[r2SCAN+rVV10] Mg9Se8I2 in No. 115: crystal density = 3.43 g/cm³, energy relative to competing phases = 33 meV/atom, cohesive energy = 3.55 eV/atom
[a learned potential, at 300 K with vibrations, on a structure that the potential relaxed and DFT didn't] YGe in No. 62: vibrationally corrected equilibrium volume at 300 K (machine learning interatomic potential) = 25.15 Å^3/atom
[DFT-HSE06] SrAlGeH in No. 156: computed min. direct gap = 1.79 eV
[DFT-HSE06] CuHg3Te2I3 in P1: computed bandgap energy = 1.6 eV
[r2SCAN+U, with Yb²⁺ and U = 5 eV] La2Yb in I4/mmm, U: 5, valence: 2: r2SCAN+U band gap including 4f electrons = 0.00 eV
[r2SCAN+rVV10] Li2AgAl in F-43m: E_form = -0.2 eV/atom
[DFT-r2SCAN] farringtonite Mg3(PO4)2: crystal density = 2.76 g/cm³, energy relative to competing phases = -52 meV/atom, cohesive energy = 5.52 eV/atom [measured: density = 2.76 g/cm³ (farringtonite, calculated X-ray density)]
[r2SCAN+rVV10] AgCl in F-43m: E_form = -0.6 eV/atom [measured: AgCl (Fm-3m): formation enthalpy = -127 kJ/mol (298.15 K)]
[r2SCAN+rVV10] Zr4Si3Sb5 in No. 115: E_form = -0.7 eV/atom
[DFT-PBEsol] Mo5Re3 in No. 115: bulk resistivity at room temperature = 53 uOhm cm
[DFT-r2SCAN] ZrPtAl in Pnma: atomic volume = 18 Å^3/atom
[DFT-r2SCAN] LiPbSCl in P4/mmm: crystal density = 4.83 g/cm³, energy relative to competing phases = 161 meV/atom, cohesive energy = 3.37 eV/atom